Simulation summary

crystal; space group; functional; calculated least direct gap [eV]; density [g/cm³]; energy above competing phases [meV/atom]
RbK2Cu3P2; #166; HSEsol; 2.01; 3.70; -14